Computed values

Formula; Space group; System; Method; Result
PdCuSn4; P4/mmm; -; HSE06 hybrid DFT; softest optical mode frequency at q = 0 (negative if unstable) 61.76 cm⁻¹
IrSbP; P21/c; +0.8% biaxial strain in the (001) plane; HSE06 hybrid DFT; "cell parameter a 6.251 angstrom; b-axis lattice constant 6.211 angstrom; unit cell dimension c 6.217 angstrom; theoretical density 10.30 g cm⁻³; mean NN distance 2.420 angstrom; shortest center-to-vertex distance in the Ir coordination polyhedron 2.355 angstrom"